Task: estimate the HSE result for ScPtPdIn in F-43m (remark: without LO-TO splitting).
Answer: highest zone-center phonon frequency 218 cm⁻¹

Task: estimate the GGA-PBEsol result for tetragonal Mn₄Fe₂GeSi in P-4m2, no. 115 (at 8 GPa) (remark: doubtful; without LO-TO splitting).
Answer: highest zone-center phonon frequency 389 cm⁻¹

Q: What does PET-OMat-S (machine-learned potential) give for orthorhombic La₂NiGe₃ in Pmm2, no. 25 (remark: without LO-TO splitting)?
A: The highest zone-center phonon frequency is 269 cm⁻¹.

Q: What does GGA-PBEsol give for rhombohedral IrPt in R-3m, no. 166 (remark: without LO-TO splitting)?
A: The highest zone-center phonon frequency is 205 cm⁻¹.

Task: estimate the GGA-PBEsol result for cubic NbCu₅ in F-43m, no. 216 (remark: without LO-TO splitting).
Answer: highest zone-center phonon frequency 399 cm⁻¹

Q: What does r²SCAN give for orthorhombic CsSrI₃ in Cmcm, no. 63 (remark: without LO-TO splitting)?
A: The highest zone-center phonon frequency is 130 cm⁻¹.

Q: What does r²SCAN give for tetragonal CuAgHgSnS₄ in I-4, no. 82 (+2.25% biaxial strain in the (001) plane, other dimensions held) (remark: without LO-TO splitting)?
A: The highest zone-center phonon frequency is 313 cm⁻¹.

Task: estimate the HSE result for tetragonal MgSc₂Au in P4/mmm, no. 123 (remark: without LO-TO splitting).
Answer: highest zone-center phonon frequency 253 cm⁻¹